Simulation summary

Calculations on ZnAl35As36 in P-3m1 (no spin) with r²SCAN yield a ρ of 4.73 g cm⁻³, a cohesive energy per atom of 3.50 eV atom⁻¹ and a density of states at the Fermi level of 0.181 per eV per atom.

With r2SCAN+U, we obtain for InWO4 in Cmmm, No. 65 a shear modulus of elasticity of 92 GPa and a Young's modulus of elasticity of 241 GPa.

Calculations on the (111) face of KV2Te3 in P2_1/m, No. 11 with r2SCAN+rVV10 yield a surface formation energy of 0.65 J m⁻².

Calculations on the (02-21) surface of Ca3Au4 in R-3 with r²SCAN yield a surface formation energy of 0.80 J m⁻².